Simulation summary

CuInSeS (I212121) / r2SCAN / nearest neighbours (Cu–S) 2.29 Å / nearest neighbours (Cu–Se) 2.45 Å / nearest neighbours (In–S) 2.52 Å
KH3PO3F (P2_1/c) / r2SCAN / electron Frohlich coupling 7.39 / hole Frohlich coupling 15.9 / mean longitudinal polar phonon 57 meV
CuAuAl2O4 (P-6m2) / r²SCAN + SOC (remark: The undoped crystal's own electrons and holes change the coefficient by 10 μV/K or more up to 10¹⁸ per cm³ at 900 K, and the second set's often at heavier doping and lower temperature too. Those values hang on the gap, and on giving electrons and holes the same relaxation time. r2SCAN usually makes a gap too narrow. HSE06 gives these bands a gap of 2.11 eV) / undoped carriers of each sign (900 K) 8.3e+16 per cm³
ordered ZnGeAs1.5P0.5 (C2), at 600 K / r2SCAN / lattice thermal conductivity (a) 8.5 W/(m K) / lattice thermal conductivity (b) 8.9 W/(m K) / lattice thermal conductivity (c) 8.6 W/(m K)